Calculated properties

We ran r2SCAN+rVV10 on wurtzite ZnO with Cd on 41.7% of the cation sites (stress-free, one quasi-random Zn28Cd20O48 cell) (remark: the gap is narrow, which makes responses unsure) and found that its effective frequency of polar phonons polarised perpendicular to c is 374 1/cm and its effective polar phonon frequency along the c axis is 350 1/cm.

When wurtzite ZnO:Y with 8.33% cation-site substitution and 4.17% of cation sites vacant for charge compensation (fully relaxed Zn₄₂Y₄O₄₈ supercell, one special quasi-random structure) is calculated with r2SCAN+rVV10 (remark: the cell is held, and may deform if free), the effective frequency of polar phonons polarised perpendicular to c is 290 1/cm and the effective polar phonon frequency along the c axis is 310 1/cm.

When tetragonal (P42/nmc) HfO2 with Sn on 6.25% of the cation sites and uncompensated vacancies on 3.12% of the O sites (stress-free, one quasi-random Hf30Sn2O62 cell) is calculated with r2SCAN+rVV10 (remark: the tetragonal cell is distorted, and is tetragonal only on average; the cell is held, and may deform if free), the effective polar phonon wavenumber is 204 1/cm.

We ran r2SCAN+rVV10 on wurtzite AlN with Mg on 25% of the cation sites and V on 12.5% of the cation sites (stress-free, one quasi-random Al30Mg12V6N48 cell) (remark: the gap is narrow, which makes responses unsure) and found that its effective frequency of polar phonons polarised perpendicular to c is 597 1/cm and its effective polar phonon frequency along the c axis is 531 1/cm.

We ran r2SCAN+rVV10 on P42/nmc-phase Hf₀.₅Zr₀.₅O₂ with 6.25% Y and 6.25% Ga cation substitution, compensated by vacancies on 3.12% of the O sites (fully relaxed Hf₁₄Zr₁₄Y₂Ga₂O₆₂ supercell, one special quasi-random structure) (remark: the tetragonal cell is distorted, and is tetragonal only on average; the cell is held, and may deform if free) and found that its effective polar phonon wavenumber is 228 1/cm.

We ran r2SCAN+rVV10 on charge-compensated Sm-doped tetragonal ZrO₂ (P42/nmc) with Sm on 18.8% of cation sites and vacancies on 4.69% of O sites (fully relaxed Zr₂₆Sm₆O₆₁ supercell, one special quasi-random structure) (remark: the tetragonal cell is distorted, and is tetragonal only on average; the cell is held, and may deform if free; nearer to cubic than to tetragonal) and found that its effective polar phonon wavenumber is 210 1/cm.

When charge-compensated Ba-doped tetragonal ZrO₂ (P42/nmc) with Ba on 3.12% of cation sites and vacancies on 1.56% of O sites (fully relaxed Zr₃₁BaO₆₃ supercell, one special quasi-random structure) is calculated with r2SCAN+rVV10 (remark: the cell is held, and may deform if free), the effective polar phonon wavenumber is 137 1/cm.

We ran r2SCAN+rVV10 on t-phase ZrO₂ (space group P42/nmc) with 3.12 cation% C (fully relaxed Zr₃₁CO₆₄ supercell, one special quasi-random structure) (remark: the cell is held, and may deform if free) and found that its effective polar phonon wavenumber is 217 1/cm.